Simulation summary

Within LDA, BaCa$_3$Te$_4$ (P4/mmm) is found to have an elastic Debye temperature θ$_D$ of 228.8 K. LuScGe$_2$O$_7$ (C2) was studied in PBEsol, where its elastic Debye temperature θ$_D$ equals 418.4 K. Cs$_2$SrMg$_2$S$_4$ (C2/m) was studied in PBEsol, where its elastic Debye temperature θ$_D$ equals 235.2 K. Within PBEsol, TaCo$_2$B$_4$ (Immm) is found to have an elastic Debye temperature θ$_D$ of 750.7 K. Within PBEsol, In$_2$PSb (Cm) is found to have an elastic Debye temperature θ$_D$ of 233.4 K. Within PBEsol, LaScTa2O8 (#5) is found to have an elastic Debye temperature θ$_D$ of 293.2 K. Cu2CdGeS2Te2 (Fmm2) was studied in PET-OMat-S (machine-learned potential), where its elastic Debye temperature θ$_D$ equals 229.8 K. CsBrCl2 (R-3m) was studied in HSE06, where its elastic Debye temperature θ$_D$ equals 116.9 K. Within BEEF-vdW, SrCu2 (P6/mmm) is found to have an elastic Debye temperature θ$_D$ of 235.3 K. Within GAM, Ca$_2$LaTaSe$_6$ (R$\bar{3}$) is found to have an elastic Debye temperature θ$_D$ of 230.8 K. HfNi2Si2 (Fmmm) was studied in PET-OMAD-S (machine-learned potential), where its elastic Debye temperature θ$_D$ equals 393.6 K. Within PBEsol+D3(BJ), NaCdP (P6$_3$/mmc) (remark: doubtful: it relaxed to a cell whose proportions differ from the given one's by over 8%) is found to have an elastic Debye temperature θ$_D$ of 285.1 K. NaIrS$_2$ (R3m) was studied in PBEsol, where its elastic Debye temperature θ$_D$ equals 267.2 K. KScS2 (P-3m1) was studied in HISS, where its elastic Debye temperature θ$_D$ equals 406.0 K. Li$_2$Be$_2$PSb (P4mm) was studied in PBEsol, where its elastic Debye temperature θ$_D$ equals 380.2 K. Within r²SCAN, MoAg$_2$Cu (I4/mmm) is found to have an elastic Debye temperature θ$_D$ of 289.3 K. MgTi$_2$Sn (P4/mmm) was studied in PBEsol, where its elastic Debye temperature θ$_D$ equals 411.6 K. CsYO$_2$ (R$\bar{3}$m) was studied in PBEsol, where its elastic Debye temperature θ$_D$ equals 361.1 K. Within PBEsol, Ba2LaAu (P4/mmm) is found to have an elastic Debye temperature θ$_D$ of 130.7 K. EuPtSn$_2$Si (I4mm) was studied in PBEsol, where its elastic Debye temperature θ$_D$ equals 222.2 K. Within PBEsol, TaTiC$_2$ (Pmmn) is found to have an elastic Debye temperature θ$_D$ of 705.4 K. MgGa2PbN4 (I-42m) was studied in PBEsol, where its elastic Debye temperature θ$_D$ equals 451.3 K. CaYSeS (R3m) was studied in HSE06, where its elastic Debye temperature θ$_D$ equals 382.5 K. Within PBEsol, Ca3YLu2Ir6 (Cmmm) is found to have an elastic Debye temperature θ$_D$ of 251.2 K. Hf$_2$Zr$_2$CN$_3$ (Pmmm) was studied in PBEsol, where its elastic Debye temperature θ$_D$ equals 596.4 K. MgCd$_3$Zn$_2$S$_6$ (P3m1) was studied in PBEsol, where its elastic Debye temperature θ$_D$ equals 261.5 K. Within PBEsol, FrScO$_2$ (I$\bar{4}$2d) is found to have an elastic Debye temperature θ$_D$ of 190.1 K. Within HSE06, AgSn$_2$Te$_3$ (Immm) is found to have an elastic Debye temperature θ$_D$ of 177.5 K. Cs2SiCl5Br (I4mm) was studied in PBEsol, where its elastic Debye temperature θ$_D$ equals 143.4 K. Within HSE12s, HfTaNiSi$_3$ (Amm2) is found to have an elastic Debye temperature θ$_D$ of 392.0 K. V$_4$CrMo$_3$ (Fmmm) was studied in PBEsol, where its elastic Debye temperature θ$_D$ equals 430.0 K. Within PBEsol, CdSn$_2$ZnO$_4$ (Pm) is found to have an elastic Debye temperature θ$_D$ of 288.2 K.